Simulation summary

Task: estimate the LAK result for Zr2TeSe in No. 14 (2/2 superlattice).
Answer: mean density of states in a window of roughly ±0.4 eV centred on E_F 0.397 states/eV per atom

Q: What does vdW-DF give for SrNiAu2 in R3m (remark: doubtful: the average over energy may be far from the value at the Fermi level itself, and can even change the other way)?
A: The mean density of states in a window of roughly ±0.4 eV centred on E_F is 0.611 states/eV per atom.

Q: What does DFT (r2SCAN) give for Fe3Pd4Ni in No. 139?
A: The mean density of states in a window of roughly ±0.4 eV centred on E_F is 0.654 states/eV per atom, the spin polarization near the Fermi level is -60.89 %, the largest single-site spin moment (m_max) is 3.470 Bohr magnetons and the orbital moment of the most magnetic element is 0.055 Bohr magnetons.

Q: What does r2SCAN+SOC give for Ba2Ag4Zn2SiGe in Pmm2 (1 + 1 superlattice)?
A: The mean density of states in a window of roughly ±0.4 eV centred on E_F is 0.316 states/eV per atom.

Q: What does rMS-RPBEl give for BaPdRuGe2 in No. 119?
A: The mean density of states in a window of roughly ±0.4 eV centred on E_F is 0.352 states/eV per atom.

Task: estimate the WC result for HfZrB in No. 10 (1/1 superlattice).
Answer: mean density of states in a window of roughly ±0.4 eV centred on E_F 0.632 states/eV per atom

Task: estimate the DFT (r2SCAN) result for Fe4Co2SiGe in No. 115 (1/1 superlattice).
Answer: mean density of states in a window of roughly ±0.4 eV centred on E_F 0.576 states/eV per atom, spin polarization near the Fermi level -22.38 % and largest single-site spin moment (m_max) 2.826 Bohr magnetons

Q: What does LAK give for NbIr3 in P63/mmc?
A: The mean density of states in a window of roughly ±0.4 eV centred on E_F is 0.357 states/eV per atom.

Task: estimate the r2SCAN+rVV10 result for Ti2TaMoGeSi in No. 99 (1/1 superlattice).
Answer: mean density of states in a window of roughly ±0.4 eV centred on E_F 0.620 states/eV per atom

Task: estimate the DFT (PBEsol) result for Hf4Ir3Rh3 in Cmme (2 + 2 superlattice).
Answer: mean density of states in a window of roughly ±0.4 eV centred on E_F 0.675 states/eV per atom

Task: estimate the MS2 result for V4C2SnGe in No. 187 (1/1 superlattice).
Answer: mean density of states in a window of roughly ±0.4 eV centred on E_F 0.680 states/eV per atom

Q: What does DFT (PBEsol) give for TiCo3 in No. 139 (remark: doubtful)?
A: The mean density of states in a window of roughly ±0.4 eV centred on E_F is 1.364 states/eV per atom, the spin polarization near the Fermi level is -7.23 % and the largest single-site spin moment (m_max) is 0.445 Bohr magnetons.